Compound  System  Theory  Remark  Shortest O–Ir bond length between adsorbate and surface [Å]  Longest O–O bond in the adsorbed species [Å]
O₃ on PF₃-precovered Ir(111) (2.9 PF₃/nm²)  in-plane cell area 1.03 nm²  rev-vdW-DF2  a stray imaginary mode, so a lower structure may lie near; an adsorbed state may be short-lived; it may split as it lands  2.00  1.47